First-principles data

| Compound | Space group | System | Method | Remark | Result |
|---|---|---|---|---|---|
| Fe5 Ni1 Pt4 | Pmmm, orthorhombic | ε_biax = +2.4% in the (001) plane | MACE-MPA-0 (machine-learned potential) | - | E_strain 16.32 meV atom⁻¹; avg. in-plane stress (+ = tension) 8.013 GPa |
| 413 MAX phase Ti4AlN3 | - | ε_biax = +2% in the (10-10) plane | GGA-PBEsol | - | E_strain 11.61 meV atom⁻¹; avg. in-plane stress (+ = tension) 8.303 GPa |
| As2 Ga5 Sb3 | I-4m2, tetragonal | +0.8% uniaxial strain parallel to [110] | GGA-PBEsol | - | E_strain 0.293 meV atom⁻¹; uniaxial stress (tension positive) 0.515 GPa |
| In6S7 | P21/m | +0.8% uniaxial strain along [010] | r²SCAN | - | E_strain 0.326 meV atom⁻¹; uniaxial stress (tension positive) 0.598 GPa |
| Al5 Pt2 Ti1 | I4/mmm, tetragonal | -2.4% uniaxial strain parallel to [100] | EAM (force field) | - | E_strain 2.375 meV atom⁻¹; uniaxial stress (tension positive) -1.904 GPa |
| calcium titanate-type MgAl2O4 | - | ε_biax = +1.2% in the (001) plane | PET-MAD-S 1.6 (machine-learned potential) | - | E_strain 3.389 meV atom⁻¹; avg. in-plane stress (+ = tension) 5.189 GPa |
| Nb1 Ru3 V1 W1 | P4mm, tetragonal | ε_biax = +0.8% in the (001) plane | PET-MAD-S 1.6 (machine-learned potential) | - | E_strain 2.132 meV atom⁻¹; avg. in-plane stress (+ = tension) 2.830 GPa |
| ZnGaF5 | Immm | +1.5% uniaxial strain along [100] | PET-MAD-S 1.6+D3(BJ) (machine-learned potential) | - | E_strain 1.744 meV atom⁻¹; uniaxial stress (tension positive) 2.980 GPa |
| Cd1 Pb3 Se1 Te3 | Cm, monoclinic | ε_biax = +2% in the (001) plane | PET-OMat-S (machine-learned potential) | - | E_strain 5.453 meV atom⁻¹; avg. in-plane stress (+ = tension) 1.210 GPa |
| Ge1 Si3 Sn4 | P3m1, trigonal | ε_biax = +1.5% in the (0001) plane | PET-OMAD-S (machine-learned potential) | - | E_strain 4.285 meV atom⁻¹; avg. in-plane stress (+ = tension) 1.636 GPa |
| α-SnO | P4/nmm, tetragonal | +2.4% uniaxial strain parallel to [110] | r²SCAN+D3(BJ) | - | E_strain 5.631 meV atom⁻¹; uniaxial stress (tension positive) 4.332 GPa |
| C5H5ClIN | P2_1/m, monoclinic | -2.25% uniaxial strain parallel to [001] | MACE-MPA-0+D3(BJ) (machine-learned potential) | doubtful: it relaxed to a cell whose proportions differ from the given one's by over 8% | E_strain 0.634 meV atom⁻¹; uniaxial stress (tension positive) -0.554 GPa |
| As1 In3 P1 Sb1 | Pm, monoclinic | ε_biax = -2% in the (001) plane | GGA-PBEsol | - | E_strain 8.301 meV atom⁻¹; avg. in-plane stress (+ = tension) -2.317 GPa |
| ferroelectric orthorhombic HfO2 | - | -0.75% uniaxial strain parallel to [001] | PET-OMat-S+D3(BJ) (machine-learned potential) | - | E_strain 0.656 meV atom⁻¹; uniaxial stress (tension positive) -2.545 GPa |
| C4H4O2 | P21 | +1% biaxial strain in the (001) plane | rVV10 | - | E_strain 0.090 meV atom⁻¹; avg. in-plane stress (+ = tension) 0.138 GPa |
| Al1 Ni4 U1 | F-43m, cubic | ε_biax = +2% in the (001) plane | MACE-MPA-0 (machine-learned potential) | - | E_strain 5.596 meV atom⁻¹; avg. in-plane stress (+ = tension) 3.169 GPa |